Simulation summary

r2SCAN predicts that Si diffusion along the Σ9 (221)[1$\bar{1}$0] STGB in fcc Cu (remark: this method missed its lab check) has an E$_{seg}$ relative to the most stable bulk Cu site (negative = bound) of -0.22 eV.
LAK gives Heusler Ni2HfAl (space group Fm-3m) (remark: not checked against measurements) a ρλ at constant λ of 9.76 ×10⁻¹⁶ Ω m².
HSE06 on r2SCAN+rVV10 geometries gives wurtzite ZnO with Mg on 16.7% of the cation sites ((0001) film at +1% biaxial strain, one quasi-random Zn40Mg8O48 cell, lowest unconstrained path found for polarization reversal in 48 formula units) (remark: not checked against measurements) an energy barrier for polarization reversal of 53.1 meV per formula unit.
r2SCAN ΔSCF gives a nearest-neighbor V$_{\mathrm{O}}$–B$_{\mathrm{Si}}$ pair in sinoite (N$_{2}$OSi$_{2}$) (charge -1, atom: B with 3 N at 1.49 to 1.50 Å, part of the defect) (remark: such values missed their lab check, which had only other elements) a B 1s binding energy minus that of boron substituting for silicon in charge state -1 of -0.45 eV, a B 1s BE shift due to initial-state effects, relative to the B-on-Si defect at q = -1 of 0.02 eV and a final-state screening term in ΔE$_{B}$(B 1s) relative to B_Si(q = -1) of -0.47 eV.
LAK + Boltzmann transport with a constant mean free path predicts that Mg2Pb (space group Pnma) (r2SCAN structure, axes b < a < c) (remark: the same calculation in r2SCAN missed its lab check) has a n$_{H}$(295 K) from the magnitude of the mean Hall coefficient of 1.55 ×10²² cm⁻³ and a Hall mobility at 295 K divided by the mean free path in nm of 1.61 cm²/(V s).
scalar-relativistic r2SCAN gives an isolated neutral Ge–Os atom pair (lowest electronic state found, spin-unrestricted) a number of unpaired electrons (n$_{α}$ − n$_{β}$) at r = 1.5 Å of 2, a number of unpaired electrons (n$_{α}$ − n$_{β}$) at r = 1.6 Å of 2, a number of unpaired electrons (n$_{α}$ − n$_{β}$) at r = 1.8 Å of 2 and a number of unpaired electrons (n$_{α}$ − n$_{β}$) at r = 2 Å of 2.
scalar-relativistic r2SCAN predicts that the isolated neutral Bi–Bi diatomic system (lowest electronic state found) has a highest occupied molecular orbital (HOMO) energy at r = 1 Å of -2.95 eV, a highest occupied molecular orbital (HOMO) energy at r = 1.1 Å of -2.97 eV, a highest occupied molecular orbital (HOMO) energy at r = 1.2 Å of -3.27 eV, a highest occupied molecular orbital (HOMO) energy at r = 1.3 Å of -3.64 eV, a highest occupied molecular orbital (HOMO) energy at r = 1.4 Å of -3.99 eV and a highest occupied molecular orbital (HOMO) energy at r = 1.5 Å of -4.29 eV.
r2SCAN gives an In atom (neighbours O at 2.04, 2.05 and 2.11 Å; nearest metal Ga at 3.02 Å; 1.97 Å from the defect) at an O vacancy holding one H (charge 0; as H on metal; the missing O was bonded to 3 Ga; nearest metals Ga at 1.8 Å, In at 2.0 Å, Ga at 2.7 Å, Ga at 3.3 Å and Ga at 3.4 Å) in a-In-Ga-O (cation ratio In:Ga = 1:1) (remark: not checked against measurements; a learned potential made the glass; this method's Ga and In couplings were 30 to 70% too small in two measured radicals; the isotropic part lacks core polarization; this form is never the stable one in HSE06) an isotropic ¹¹⁵In HFCC of 759 MHz, an A$_{min}$(¹¹⁵In) (hyperfine principal value of smallest magnitude) of 685 MHz, a ¹¹⁵In HFCC (intermediate-magnitude principal component) of 696 MHz and a ¹¹⁵In A-tensor principal value (largest by absolute value) of 896 MHz.
ωB97M-V//ωB97X-D3(BJ) gives the gas-phase dissociation CuCl(SMe2) → CuCl + Me2S (remark: not checked against measurements) a BDE at 0 K of 1.70 eV.
transition-state theory on CCSD(T)//PBE0-D3(BJ) gives the gas-phase reaction BBr3 + H2O → BBr2(OH) + HBr (remark: not checked against measurements; the barrier from the reactants' complex may be much higher) a log10 k$_{eff}$ (s⁻¹) per molecule at 100 Pa co-reactant pressure and 200 °C of -1.1, a log10 k$_{eff}$ (s⁻¹) per molecule at 100 Pa co-reactant pressure and 300 °C of -0.4 and a log10 k$_{eff}$ (s⁻¹) per molecule at 100 Pa co-reactant pressure and 400 °C of 0.1.
r2SCAN+rVV10 gives the etch step *GaCl + Cl2(g) → *GaCl-Cl + Cl (on 1 N) (Cl2 splitting its Cl-Cl bond; once the site has reacted with 1 Cl2) on bare GaN(10$\bar{1}$0) surface (0.99 nm² cell) (remark: other bonds change too; the product is barely a minimum; the product isn't quite the equation's) a difference in zero-point vibrational energy between the product and the separated reactants of 0.03 eV.
r2SCAN gives an O atom (bonded to 1 In and 2 Ga; 3.80 Å from the defect) at interstitial H (charge +1; as a hydroxyl; nearest metals Ga at 2.4 Å, In at 2.6 Å, In at 2.9 Å, In at 2.9 Å and In at 3.1 Å) in amorphous indium gallium zinc oxide with an atomic ratio of In:Ga:Zn = 3:2:1 (remark: such values missed their lab check; a learned potential made the glass; includes a lasting rearrangement of the glass; the sign means little, as η is near 1) a ¹⁷O QCC (C_Q) of 5.80 MHz and an EFG tensor asymmetry of 0.92.